Simulation summary

At the HSE level, a vacancy–fluorine defect pair (V_Ga–F_O) in monoclinic Ga₂O₃ (charge +1, spin 3/2, on the Ga site with 4 O at a mean 1.84 Å and the O site with 3 Ga at a mean 1.91 Å, about Cs symmetry, nucleus: O with 2 Ga at 1.87 to 1.99 Å, with the most spin, mean of 2 alike) (remark: the ground state is unsure) shows a ¹⁷O Fermi contact term of -18.2 MHz, an anisotropic part b of the ¹⁷O hyperfine interaction (A∥ = a_iso + 2b) of -43.7 MHz, a quadrupolar coupling constant χ of oxygen-17 of -13.3 MHz, an asymmetry parameter of the electric-field-gradient (EFG) tensor of 0.55, a N↑ − N↓ in the atom's Voronoi cell of 0.890 electrons and a net s-electron spin within the atom's projector augmented-wave sphere of 0.013 electrons.
According to HSE06-D3(BJ)//r2SCAN+rVV10, the etch step (*Ge)(*GeH)2GeH + H(g) → (*GeH)2GeH2 + *Ge• (H• breaking the Ge-Ge back bond) on H-terminated Ge(110) (one H per surface Ge atom) (cell area 1.36 nm²) (remark: its k-points omit Γ, so the gap may be too wide) has a calculated gap between the highest occupied and lowest unoccupied levels of the thin slab before reaction, including surface states of 2.47 eV, a vacuum-referenced highest occupied eigenvalue of the slab prior to the step of -5.14 eV, a vacuum-referenced lowest unoccupied eigenvalue of the slab prior to the step of -2.67 eV and a calculated E_g of the thin slab with adsorbed products, surface states included of 1.18 eV.
At the r²SCAN level, a gallium-site vacancy in gallium nitride GaN (net magnetization 2 μB (q = -1), 1 μB (q = -2)) (remark: such barriers missed their lab check, and real ones can be far lower) shows a classical electron trapping barrier from configuration-coordinate potential energy curves, defect charge -1 before capture of 0.56 eV, a Marcus barrier for electron capture in charge state -1 of 0.33 eV and a Marcus barrier for hole capture in charge state -2 of 0.80 eV.
According to LAK on r2SCAN geometries, an O atom (bonded to 1 In and 3 Ga at 1.85 to 2.49 Å) in amorphous InGaZnO4 (cooled at 3 K/ps) (defect-free, quenched sample 4) (remark: such values missed their lab check; a learned potential made the glass) has a ¹⁷O quadrupole coupling constant (C_Q) of 3.39 MHz.